First-principles data

| formula | space group | case | method | remark | result |
|---|---|---|---|---|---|
| hydroxylated α-Al2O3(0001), with 15.3 bridging OH per nm² | - | band of the Mo-Cl stretch of Cl bonded to Mo (3 modes per cell) at the reacting site after the step O-H* + MoCl5 → O-MoCl4* + HCl, 1.4 nm² cell | r2SCAN+rVV10 | such values missed their lab check in r2SCAN+rVV10; the product may have lower forms; less sure, as it couples to atoms that were held | harmonic wavenumber of the band's lowest mode 348 cm-1; harmonic wavenumber of the band's highest mode 384 cm-1 |
| monoclinic HfO2 | P21/c | vanadium (V, which isn't a vacancy) on Hf's site, charge 0, spin 1/2, about C1 symmetry, nucleus: O with 1 V at 1.84 Å and 2 Hf at 2.14 to 2.18 Å, 1.84 Å from the atom with the most spin | r2SCAN on HSE06 geometries | in a test radical the isotropic part was over 25% off the all-electron value | isotropic ¹⁷O hyperfine coupling a 6.30 MHz; axial ¹⁷O hyperfine coupling b (A∥ = a + 2b) -6.31 MHz |